1. titanium nitride (No. 225), Rh substitutional on Ti: RPBE on r2SCAN geometries (remark: not checked against measurements) Rh impurity formation energy, referenced to bulk Rh and bulk Ti 5.58 eV
2. vanadium aluminum carbide (No. 194), Y substitutional on Al: RPBE on r2SCAN geometries (remark: not checked against measurements) Y impurity formation energy, referenced to bulk Y and bulk Al 2.13 eV
3. NbAl3 (I4/mmm), Cl trapped at a vacancy of Nb, Cl next to 8 Al, including the vacancy's formation, Cl taken from Cl2 gas, removed Nb referred to the pure element: r2SCAN+rVV10 on rescaled r2SCAN geometries (remark: not checked against measurements) energy of solution ΔE_sol (ZPE not included) 3.09 eV, solution energy including r2SCAN zero-point energy 3.11 eV
4. dinickel silicide (No. 62), Ga substitutional on Ni, lowest-energy inequivalent site: optB86b-vdW on r2SCAN geometries (remark: not checked against measurements) Ga impurity formation energy, referenced to bulk Ga and bulk Ni 1.66 eV
5. diniobium nitride (No. 162), Zr substitutional on Nb: RPBE on r2SCAN geometries (remark: not checked against measurements) Zr impurity formation energy, referenced to bulk Zr and bulk Nb -0.51 eV
6. an extra Zr atom in hydrogenated amorphous silicon nitride (SiN:H) with 20% H, charge +3, Fermi level at mid-gap, mean over cells' lowest sites: r2SCAN (remark: not checked against measurements; the glass is a bond-switching model) E_sol (ref. bulk Zr) 2.37 eV, solution energy relative to a free Zr atom -3.29 eV
7. Al₃Ru₂ (No. 139), Fe substitutional on Al, lowest-energy inequivalent site: optB86b-vdW on r2SCAN geometries (remark: not checked against measurements) Fe impurity formation energy, referenced to bulk Fe and bulk Al 1.55 eV
8. tantalum nitride (No. 187), interstitial Au atom: RPBE on r2SCAN geometries (remark: not checked against measurements; it pushes an atom of N off its site) dissolution energy of Au, referenced to bulk Au 13.11 eV
9. vanadium carbide (No. 225), oxygen trapped by the vanadium vacancy, O with 5 V in its first shell, host C relaxed away from lattice positions, V vacancy formation included, H₂O dissociating into dissolved O and free H₂, elemental V reference: PBEsol on rescaled r2SCAN geometries (remark: not checked against measurements; run without spin, though r2SCAN would give the crystal moments) energy of solution ΔE_sol (ZPE not included) 3.51 eV, solution energy including r2SCAN zero-point energy 3.28 eV
10. molybdenum monocarbide (No. 187), Rh substitutional on Mo: PBEsol on r2SCAN geometries (remark: not checked against measurements) Rh impurity formation energy, referenced to bulk Rh and bulk Mo 1.73 eV
11. tantalum carbide (No. 225), Sb substitutional on C: PBEsol on r2SCAN geometries (remark: not checked against measurements; may not be converged with the cell's size) solution energy of Sb relative to bulk Sb and diamond 8.17 eV
12. Al interstitial in a-GeS₂, in charge state +3, EF = (E_VBM + E_CBM)/2, averaged over the most favourable site per cell: PBEsol on r2SCAN geometries (remark: not checked against measurements; a learned potential made the glass; charge or spin leaves the guest in some cells; the guest binds to a flaw of the glass in some cells) E_sol (ref. bulk Al) 0.40 eV, solution energy relative to a free Al atom -3.41 eV
13. CoSi2 (Fm-3m), Sb on Si's site, rich limits set by the pure elements or spontaneous vacancies, ignoring other compounds: r2SCAN (remark: not checked against measurements) solution energy of Sb under Co-rich conditions, relative to bulk Sb 1.12 eV, solution energy of Sb under Si-rich conditions, relative to bulk Sb 1.73 eV
14. nickel monosilicide (No. 62), Sc substitutional on Ni: r2SCAN (remark: not checked against measurements) Sc impurity formation energy, referenced to bulk Sc and bulk Ni 2.16 eV
15. rhodium silicide (No. 62), Zr substitutional on Rh, chemical potentials bounded by the elemental phases or spontaneous vacancy formation, competing compounds not considered: PBEsol on r2SCAN geometries (remark: not checked against measurements; may not be converged with the cell's size) solution energy of Zr under Rh-rich conditions, relative to bulk Zr 1.73 eV, solution energy of Zr under Si-rich conditions, relative to bulk Zr -0.04 eV
16. Ru interstitial in a-SrTiO₃, for q = 0, averaged over cells with only the lowest-energy site of each counted: r2SCAN+rVV10 on r2SCAN geometries (remark: not checked against measurements; a learned potential made the glass) E_sol (ref. bulk Ru) 2.55 eV, solution energy relative to a free Ru atom -4.12 eV